First-principles data

Task: estimate the PBEsol result for tetragonal strontium calcium zirconium oxide (SrCaZr₂O₆) in P4/mmm, tetragonal.
Answer: average electron effective mass 0.49 m₀